{"formula": "GaAl₄B₃P₈", "sg": "Cm", "case": "neutral P-site vacancy (site 1 of 6), relative to the pure elements, supercell of 32 atoms", "xc": "MS2", "remark": "doubtful: it includes the strain energy of another functional's geometry", "formation energy E_f [eV]": 2.43}
{"formula": "Cd5HgSe5Te", "sg": "Cm", "case": "neutral Se vacancy (site 5 of 5), 36-atom cell, from the pure elements", "xc": "hybrid DFT (HSE06)", "remark": "doubtful: it includes the strain energy of another functional's geometry", "formation energy E_f [eV]": 2.16}
{"formula": "LuAu₃", "sg": "Pmmn", "xc": "LDA (VWN)", "density of states N(E) averaged over approximately EF ± 0.4 eV [states/eV per atom]": 0.352}
{"formula": "D022 TaAl₃", "case": "Zr on the Ta site, 1 out of 9", "xc": "MACE-MPA-0 (machine-learned potential)", "substitution energy [eV]": -0.38}
{"formula": "Ba₂PoMnO₆", "sg": "Fm-3m", "case": "(110)-oriented surface, t_film = 8.7 Å", "xc": "hybrid DFT (HSE06)", "remark": "not the ground state", "largest atomic spin magnetic moment [Bohr magnetons]": 3.558}
{"formula": "Zr₄SnC₂As", "sg": "Amm2", "xc": "MACE-MPA-0 (machine-learned potential)", "mean atomic volume [Å^3/atom]": 17.2}
{"formula": "VPt₃S₃Se₅", "sg": "Cm", "case": "atomically thin sheet, 2-layer slab", "xc": "DFT (r2SCAN)", "remark": "doubtful", "VBM depth below vacuum [eV]": 5.51}
{"formula": "Ta₂ReS₅Se", "sg": "Cm", "case": "atomically thin sheet, 2-layer slab", "xc": "HSE06+D3(BJ)", "density of states N(E) averaged over approximately EF ± 0.2 eV [states/eV per atom]": 0.309}